Computed values

When K2PdH3Cl (space group Amm2) is calculated with DFT-PBEsol, the extinction coefficient k at 193 nm is 0.625 and the n∞ (orientational average) is 1.845. When GaInLi2S4 (space group I-42m) is calculated with DFT-PBEsol, the extinction coefficient k at 193 nm is 1.757. We ran DFT (r2SCAN) on FeTlO3 (space group R-3) (remark: doubtful: two programs disagree under PBEsol) and found that its extinction coefficient k at 193 nm is 1.598. We ran DFT-PBEsol on Ac2HfN2Te2 (space group I4/mmm) and found that its extinction coefficient k at 193 nm is 2.192. We ran G0W0+BSE on Xe (space group Im-3m) (at 1 GPa) and found that its extinction coefficient k at 193 nm is 0.000. When Cl3Mo (space group Pm-3m) (at 1 GPa) is calculated with SCAN (remark: doubtful), the extinction coefficient k at 193 nm is 1.427. When B4InN5 (space group Imm2) is calculated with DFT-PBEsol, the extinction coefficient k at 193 nm is 0.484. We ran DFT-PBEsol on Pb2FeH6 (space group Fm-3m) and found that its extinction coefficient k at 193 nm is 2.756 and its linear birefringence (e-ray index minus o-ray index) is 0.000. When HfO2 (space group Pa-3) is calculated with DFT-PBEsol (remark: doubtful: two programs disagree under PBEsol), the extinction coefficient k at 193 nm is 1.618. We ran rev-vdW-DF2 on PbSrAsBr (space group R3m) and found that its extinction coefficient k at 193 nm is 1.449. When Cu2MgSiSSe3 (space group Cm) is calculated with DFT-PBEsol, the extinction coefficient k at 193 nm is 2.026. We ran DFT-PBEsol on Cd3STe3Zn (space group R3m) and found that its extinction coefficient k at 193 nm is 2.289. We ran DFT-PBEsol on Zn2Cd2S3Se (space group Pmm2) and found that its extinction coefficient k at 193 nm is 1.789. When Au (biaxial ε∥ = +0.75%, (111) plane) is calculated with DFT-PBEsol, the extinction coefficient k at 193 nm is 1.425. When CaN2Si (space group P4/nmm) is calculated with DFT-PBEsol, the extinction coefficient k at 193 nm is 1.092. When Ge2O6SnZr (space group P4/mmm) is calculated with DFT-PBEsol, the extinction coefficient k at 193 nm is 1.741. We ran DFT-PBEsol on Cd3MgSeTe3 (space group P3m1) and found that its extinction coefficient k at 193 nm is 2.208. When K4SeTe3 (space group Pm) is calculated with DFT-PBEsol, the extinction coefficient k at 193 nm is 1.667. When PbZrS3 (space group Pm-3m) is calculated with DFT-PBEsol, the extinction coefficient k at 193 nm is 1.382 and the linear birefringence (e-ray index minus o-ray index) is 0.000. When 2H-CuO2Y is calculated with DFT-PBEsol (remark: doubtful: two programs disagree under PBEsol), the extinction coefficient k at 193 nm is 0.736. We ran rev-vdW-DF2 on CdMgO4Pb2 (space group Pmm2) and found that its extinction coefficient k at 193 nm is 1.625. When BeGeNa2P2 (space group P3m1) is calculated with AK13, the extinction coefficient k at 193 nm is 1.959, the n∞ (orientational average) is 2.508 and the linear birefringence (e-ray index minus o-ray index) is -0.716. When HS2Sb (space group C2/m) is calculated with rev-vdW-DF2, the extinction coefficient k at 193 nm is 1.797. When CsNa2Au3Sb2 (space group R-3m) is calculated with DFT-PBEsol, the extinction coefficient k at 193 nm is 1.314. When NaZrPO5 (space group C2/c) (+3.6% biaxial strain in the (001) plane) is calculated with mBJ (remark: doubtful), the extinction coefficient k at 193 nm is 1.289. When AgAlCl6FrK (space group F-43m) is calculated with DFT-PBEsol, the extinction coefficient k at 193 nm is 0.625, the n∞ (orientational average) is 1.868 and the linear birefringence (e-ray index minus o-ray index) is 0.000. When ScSeCl (space group Pmmn) is calculated with rev-vdW-DF2, the extinction coefficient k at 193 nm is 1.364. When B3N4Sc (space group Amm2) (Imm2 ordering) is calculated with DFT (r2SCAN) (remark: doubtful: a label or description may not fit the structure that was computed), the extinction coefficient k at 193 nm is 1.007. We ran DFT-PBEsol on Au2BiCs4P (space group Amm2) and found that its extinction coefficient k at 193 nm is 1.074. We ran DFT-PBEsol on GePdS (space group Pca2_1) and found that its extinction coefficient k at 193 nm is 1.779. We ran DFT (r2SCAN) on CuRuW (space group I4mm) (remark: doubtful: two programs disagree under PBEsol) and found that its extinction coefficient k at 193 nm is 2.935. We ran DFT-PBEsol on MgO6P2 (space group C2/m) and found that its extinction coefficient k at 193 nm is 0.105.